Computed values

| Crystal | Symmetry | Case | Functional | Remark | ΔEf [eV/atom] | measured |
|---|---|---|---|---|---|---|
| Au₃Cu₃Sn₂ | Pmmm | - | HSE06 | - | 0.0 | - |
| Cu5Si | C2/m | - | WC | doubtful: it includes the strain energy of another functional's geometry | -0.1 | - |
| AgCu₈ | P3̄1m | - | PET-OMat-S (machine-learned potential) | - | 0.0 | - |
| BaRhIrSi₂ | I4̄m2 | - | HSE06 | doubtful: it includes the strain energy of another functional's geometry | -1.0 | - |
| MgLa₂TaO₆ | R3̄ | - | PBEsol | - | -3.2 | - |
| Na2AgAuSe2 | P-6m2 | - | r2SCAN | - | -0.7 | - |
| Mg2Cu | P4/mmm | - | RPA@r²SCAN | - | 0.0 | Mg2Cu (Fddd): formation enthalpy -28.8 kJ/mol (298 K) |
| TiSnPt₂S₈ | C2/m | - | PET-OMat-S (machine-learned potential) | - | -0.6 | - |
| Co₄IrNiAl₆ | P4mm | - | SevenNet-l3i5 (machine-learned potential) | - | -0.7 | - |
| TaTi₂Mo₃ | I4/mmm | - | PBEsol | - | -0.1 | - |
| Zr3S3Se2Te | Cm | - | rev-vdW-DF2 | - | -1.5 | - |
| Ga₂Te₂ClBr | P1̄ | P1̄ ordered phase, 50% dissimilar pairs | r²SCAN+D4 | - | -0.8 | - |
| Ca₂Fe₂Pb₂C | C2/m | - | TM | doubtful: it includes the strain energy of another functional's geometry | 0.0 | - |
| SmPt₂Zn₂ | P4/mmm | - | r2SCAN | - | -0.8 | - |
| ZrAgZn | P-62m | - | r2SCAN | - | -0.1 | - |
| TiMnFe₂Ir₂Al₂ | I4̄ | - | r2SCAN | doubtful: it includes the strain energy of another functional's geometry | -0.5 | - |
| MnPd₅ | Amm2 | - | HSE06 | doubtful: it includes the strain energy of another functional's geometry | -0.3 | - |
| WMnAs | P4/nmm | - | LDA | not the ground state; doubtful: it includes the strain energy of another functional's geometry | 0.2 | - |
| TaNb₂WC₄ | R3̄m | R3̄m ordered phase, 20% dissimilar pairs | PBEsol | - | -0.5 | - |
| KMg4Sb3 | R-3m | - | HSE06 | - | -0.6 | - |
| LiGeNO | Pmmn | - | MACE-MPA-0 (machine-learned potential) | - | -1.1 | - |
| Ti₁₀PdPt | C2/m | - | r²SCAN+SOC | - | -0.3 | - |
| ThPb | Pm3̄m | - | PET-OMat-S (machine-learned potential) | - | -0.2 | - |
| BaPbO₂ | P4/mmm | - | r2SCAN | - | -1.9 | - |